Calculated properties

With PBEsol+DMFT, we obtain for Ti4IrAg (P4/mmm) a largest local d moment surviving at long times in the paramagnet of 0.078 Bohr magnetons, a largest instantaneous d-electron local moment of 1.678 Bohr magnetons and a ratio of the quasiparticle effective mass to the band mass of 1.139. Calculations on Mn2Fe2Co(10-11) surface (R-3m) (4.2 Å film) with PBEsol+DMFT yield a largest local d moment surviving at long times in the paramagnet of 2.728 Bohr magnetons and a largest instantaneous d-electron local moment of 3.151 Bohr magnetons. Calculations on ZrMnP(0 1 0) surface (Pnma) (3.6 Å film) with PBEsol+DMFT yield a largest local d moment surviving at long times in the paramagnet of 2.275 Bohr magnetons and a largest instantaneous d-electron local moment of 2.817 Bohr magnetons. Calculations on RuCo4NiCu2 (Immm) with PBEsol+DMFT yield a largest local d moment surviving at long times in the paramagnet of 0.980 Bohr magnetons, a largest instantaneous d-electron local moment of 1.666 Bohr magnetons and a ratio of the quasiparticle effective mass to the band mass of 2.437. With PBEsol+DMFT, we obtain for YMnPdSi2(1 0 0) surface (I-4m2) (6.0 Å film) a largest local d moment surviving at long times in the paramagnet of 3.441 Bohr magnetons and a largest instantaneous d-electron local moment of 3.593 Bohr magnetons. With PBEsol+DMFT, we obtain for Zr6FeAs2 (P31m) a largest local d moment surviving at long times in the paramagnet of 0.347 Bohr magnetons and a largest instantaneous d-electron local moment of 1.793 Bohr magnetons. Calculations on a (001) film of Fe4Co3 (about 10 Å thick ({100} on the underlying cubic axes), with Ru for the outermost Fe) with PBEsol+DMFT yield a largest local d moment surviving at long times in the paramagnet of 2.351 Bohr magnetons and a largest instantaneous d-electron local moment of 2.634 Bohr magnetons. With PBEsol+DMFT, we obtain for Zr2Ti3CrN6 (Amm2) a largest local d moment surviving at long times in the paramagnet of 2.256 Bohr magnetons and a largest instantaneous d-electron local moment of 2.752 Bohr magnetons. Calculations on CrIr4(0 0 1) surface (I4/m) (9.4 Å film) with PBEsol+DMFT yield a largest local d moment surviving at long times in the paramagnet of 3.852 Bohr magnetons and a largest instantaneous d-electron local moment of 4.033 Bohr magnetons. Calculations on Ca2MgRuO6 (C2/m) with PBEsol+DMFT yield a largest local d moment surviving at long times in the paramagnet of 1.312 Bohr magnetons and a largest instantaneous d-electron local moment of 2.050 Bohr magnetons. Calculations on Ti8C4NO3 (R-3m) with PBEsol+DMFT yield a largest local d moment surviving at long times in the paramagnet of 0.081 Bohr magnetons and a largest instantaneous d-electron local moment of 1.507 Bohr magnetons. With PBEsol+DMFT, we obtain for ScRuPtSn (I-4m2) a largest local d moment surviving at long times in the paramagnet of 0.058 Bohr magnetons, a largest instantaneous d-electron local moment of 1.426 Bohr magnetons and a ratio of the quasiparticle effective mass to the band mass of 1.084. With PBEsol+DMFT, we obtain for Al on the Nb site (Al_Nb) in L10 NbIr (25% Al) a largest local d moment surviving at long times in the paramagnet of 0.105 Bohr magnetons and a largest instantaneous d-electron local moment of 1.711 Bohr magnetons. Calculations on a (001) thin film of CoNi (about 8 Å thick ({10-11} on the underlying hexagonal axes), with Fe for the outermost Co) with PBEsol+DMFT yield a largest local d moment surviving at long times in the paramagnet of 2.518 Bohr magnetons and a largest instantaneous d-electron local moment of 2.749 Bohr magnetons. With PBEsol+DMFT, we obtain for CaNi2O5 (Cmcm) (remark: not the ground state) a largest local d moment surviving at long times in the paramagnet of 1.074 Bohr magnetons and a largest instantaneous d-electron local moment of 1.517 Bohr magnetons. With PBEsol+DMFT, we obtain for Hf on the Mo site (Hf_Mo) in dimolybdenum carbide (P-31m) (1 in 18) a largest local d moment surviving at long times in the paramagnet of 0.120 Bohr magnetons and a largest instantaneous d-electron local moment of 1.750 Bohr magnetons. With PBEsol+DMFT, we obtain for O1-nickel dioxide (P-3m1) a largest local d moment surviving at long times in the paramagnet of 0.031 Bohr magnetons and a largest instantaneous d-electron local moment of 1.191 Bohr magnetons. With PBEsol+DMFT, we obtain for B2 NiMn (Pm-3m) a largest local d moment surviving at long times in the paramagnet of 3.536 Bohr magnetons and a largest instantaneous d-electron local moment of 3.687 Bohr magnetons. Calculations on Mn3Sn (P63/mmc) with PBEsol+DMFT yield a largest local d moment surviving at long times in the paramagnet of 2.019 Bohr magnetons and a largest instantaneous d-electron local moment of 2.686 Bohr magnetons. With PBEsol+DMFT, we obtain for VW2Si6 (C222) a largest local d moment surviving at long times in the paramagnet of 0.217 Bohr magnetons, a largest instantaneous d-electron local moment of 1.817 Bohr magnetons and a ratio of the quasiparticle effective mass to the band mass of 1.125. Calculations on AgCrTe2(10-10) surface (R-3m) (5.7 Å film) with PBEsol+DMFT yield a largest local d moment surviving at long times in the paramagnet of 4.436 Bohr magnetons and a largest instantaneous d-electron local moment of 4.508 Bohr magnetons. With PBEsol+DMFT, we obtain for the (110) surface of NbRuCu (I4mm) (4.6 Å film) a largest local d moment surviving at long times in the paramagnet of 0.157 Bohr magnetons, a largest instantaneous d-electron local moment of 1.747 Bohr magnetons and a ratio of the quasiparticle effective mass to the band mass of 1.141. With PBEsol+DMFT, we obtain for CaPdPtGe2(1 0 0) surface (P4/nmm) (4.3 Å film) a largest local d moment surviving at long times in the paramagnet of 0.000 Bohr magnetons, a largest instantaneous d-electron local moment of 0.652 Bohr magnetons and a ratio of the quasiparticle effective mass to the band mass of 1.003. With PBEsol+DMFT, we obtain for Nb on the Fe site (Nb_Fe) in CuAl2-type iron distannide (12.5% Nb) (remark: not the ground state) a largest local d moment surviving at long times in the paramagnet of 1.743 Bohr magnetons and a largest instantaneous d-electron local moment of 2.270 Bohr magnetons. With PBEsol+DMFT, we obtain for YRuP (P-62m) a largest local d moment surviving at long times in the paramagnet of 0.099 Bohr magnetons and a largest instantaneous d-electron local moment of 1.463 Bohr magnetons. Calculations on Ni2As(1 1 1) surface (Fm-3m) (9.3 Å film) with PBEsol+DMFT yield a largest local d moment surviving at long times in the paramagnet of 0.086 Bohr magnetons, a largest instantaneous d-electron local moment of 1.011 Bohr magnetons and a ratio of the quasiparticle effective mass to the band mass of 1.379. With PBEsol+DMFT, we obtain for CaCo5 (P6/mmm) a largest local d moment surviving at long times in the paramagnet of 1.087 Bohr magnetons and a largest instantaneous d-electron local moment of 1.657 Bohr magnetons. With PBEsol+DMFT, we obtain for Mo on the Fe site (Mo_Fe) (8-fold site) in Ti3VFe4 (P4/mmm) (1 in 16) a largest local d moment surviving at long times in the paramagnet of 0.511 Bohr magnetons and a largest instantaneous d-electron local moment of 1.904 Bohr magnetons. Calculations on RhAl3 (Cmcm) with PBEsol+DMFT yield a largest local d moment surviving at long times in the paramagnet of 0.029 Bohr magnetons, a largest instantaneous d-electron local moment of 1.108 Bohr magnetons and a ratio of the quasiparticle effective mass to the band mass of 1.016. Calculations on neutral antisite Zn on the Fe sublattice (Zn_Fe) in ScFeZn4 (F-43m) (24-atom cell) with PBEsol+DMFT yield a largest local d moment surviving at long times in the paramagnet of 0.455 Bohr magnetons and a largest instantaneous d-electron local moment of 1.836 Bohr magnetons. With PBEsol+DMFT, we obtain for Mo on the Se site (Mo_Se) (site 1 of 2) in epsilon-indium monoselenide (1 in 16) a largest local d moment surviving at long times in the paramagnet of 3.707 Bohr magnetons and a largest instantaneous d-electron local moment of 3.867 Bohr magnetons. With PBEsol+DMFT, we obtain for a neutral native C interstitial (C_i) in Ti4CrCN4 (R3m) (40-atom cell) a largest local d moment surviving at long times in the paramagnet of 2.387 Bohr magnetons and a largest instantaneous d-electron local moment of 2.745 Bohr magnetons.